Computed values

monoclinic La₈Gd₈Al₁₆O₄₇ (Pm, #6) was studied in r2SCAN meta-GGA (remark: the magnetic order is undecided), where its total magnetic moment per atom equals 0.71 μB per atom.
Within r2SCAN+rVV10, tetragonal ZrRh₂SnSb₂ (P-42m, #111) is found to have a density of 8.99 g/cc, a formation energy with respect to competing phases of 126 meV atom⁻¹, an atomisation energy per atom of 5.13 eV atom⁻¹ and a density of states at the Fermi level of 0.39 per eV per atom.
Within HSE06 hybrid DFT, monoclinic Tl₂Ge₅S₆ (P2₁, #4) is found to have a theoretical Eg^dir of 0.63 eV.
Sc2Th3N6 (C2/m) was studied in HSE06 hybrid DFT, where its theoretical Eg^dir equals 2.19 eV and its theoretical energy gap including spin-orbit interaction equals 1.97 eV.
a (010)-oriented orthorhombic LaReBeB₃ surface (Cmmm, #65) was studied in r2SCAN meta-GGA, where its E_surf equals 2.07 J/m2.
Within r2SCAN+rVV10, monoclinic KBa₄Sr₃Bi₃Te₃ (P2₁/m, #11) is found to have a cell volume per atom of 42.3 Å³/atom.
tetragonal CuGaI₄ (I-4, #82) was studied in HSE06 hybrid DFT, where its theoretical energy gap equals 2.96 eV.
a (110)-oriented orthorhombic ThRu₂Si₂ surface (Fddd, #70) was studied in r2SCAN meta-GGA, where its E_surf equals 1.67 J/m2.